Simulation summary

r²SCAN+rVV10 run on BiTi2O6 in P-31m finished: calculated band gap = 0.69 eV
r²SCAN+rVV10 run on CsBaBi in Pnma finished: calculated band gap = 1.22 eV
HSE06 hybrid DFT run on Ho2CuO4 in Cmce (remark: 4f levels left out) finished: calculated band gap = 2.90 eV
HSE06 hybrid DFT run on TlCuF6 in Fm-3m finished: calculated band gap = 2.34 eV
HSE06 hybrid DFT run on Na8CeZr3O12 in C2 finished: calculated band gap = 4.75 eV
HSE06 hybrid DFT run on BiVTcO6 in P1 finished: calculated band gap = 2.16 eV
HSE06 hybrid DFT run on sodium nitrate in P4_332 finished: calculated band gap = 5.90 eV
GW (G0W0@r²SCAN) run on S6O18 in R-3 finished: calculated band gap = 9.74 eV
HSE06 hybrid DFT run on BaCuGaP2 in Cmc2_1 finished: calculated band gap = 0.41 eV
r2SCAN meta-GGA run on lanthanum aluminate in I-4 finished: calculated band gap = 4.86 eV [experiment: LaAlO3 (amorphous): band gap 5.6 eV]
r²SCAN+rVV10 run on AgAu7Ir4W4Se24 in P21/m, no spin finished: calculated band gap = 0.00 eV
GW (G0W0@HSE06) run on CsK4BaMg8Ga8(NO)F48·2H2O in P1 finished: calculated band gap = 7.34 eV
r2SCAN meta-GGA run on Ni9Sn in P4/mmm finished: calculated band gap = 0.00 eV
HSE06 hybrid DFT run on FeWN2 in P63/mmc finished: calculated band gap = 0.63 eV
HSE06 hybrid DFT run on Be2O(CN2) in P-4m2 finished: calculated band gap = 5.25 eV
rev-vdW-DF2 run on S in P21212 finished: calculated band gap = 2.11 eV [experiment: S (orthorhombic, Fddd): band gap 2.6 eV]
r²SCAN+U run on Ni2GaO4 in Fd-3m finished: calculated band gap = 0.00 eV
GW (G0W0@HSE06) run on K3InAs2 in Ibam, start: HSE06 finished: calculated band gap = 1.71 eV
r²SCAN+U run on NiIn3O6 in P-1 finished: calculated band gap = 0.72 eV
r2SCAN meta-GGA run on BaCaS2 in C2/m finished: calculated band gap = 2.29 eV
HSE06 hybrid DFT run on Sr3As4O12Cl2 in P-3 finished: calculated band gap = 5.26 eV
HSE06 hybrid DFT run on NaLi7I8 in Fm-3m finished: calculated band gap = 5.14 eV
r²SCAN+rVV10 run on TiWS4 in P-3m1 finished: calculated band gap = 0.00 eV
HSE06 hybrid DFT run on CsNi4As7 in R-3 finished: calculated band gap = 1.68 eV
HSE06 hybrid DFT run on Ca2GaPN4 in I-4 finished: calculated band gap = 5.03 eV
r2SCAN meta-GGA run on AuHfO3 in Pmmm finished: calculated band gap = 0.00 eV
r2SCAN meta-GGA run on Nb3Fe8Zn in R3m finished: calculated band gap = 0.00 eV
r2SCAN meta-GGA run on Ni9Rh4In3 in P-43m finished: calculated band gap = 0.00 eV
GGA-PBEsol run on MgCoN in P4_2/mmc finished: calculated band gap = 0.00 eV
r2SCAN meta-GGA run on chalcopyrite BeSiAs2 finished: calculated band gap = 1.33 eV
HSEsol run on CsNa3TiS4 in P-43m finished: calculated band gap = 3.78 eV
GGA-PBEsol run on SrSn2Bi2As4 in P-3m1 finished: calculated band gap = 0.00 eV